First-principles data

[optB88-vdW] tetragonal NbTa2W3 (P4/mmm) (remark: doubtful: it includes the strain energy of another functional's geometry): formation energy = -0.08 eV per atom
[DFT-PBEsol] orthorhombic BaGa2Al4 (Cmmm): formation energy = -0.25 eV per atom
[GAM] LiO2Cl (C2/c) (remark: doubtful: it includes the strain energy of another functional's geometry): formation energy = -0.55 eV per atom
[DFT-HSE06] Ti6Al2N (P-3m1): formation energy = -0.71 eV per atom
[DFT-PBEsol] orthorhombic CSi3 (Pmmn): formation energy = 0.14 eV per atom
[DFT-PBEsol] hexagonal Sc3Cu3SiGe2 (P-62m): formation energy = -0.73 eV per atom
[MACE-MPA-0 (machine-learned potential)] tetragonal HfPt2Au (P4/mmm): formation energy = -0.79 eV per atom
[DFT-r2SCAN] cubic Mg6SnO8 (Fm-3m): formation energy = -2.69 eV per atom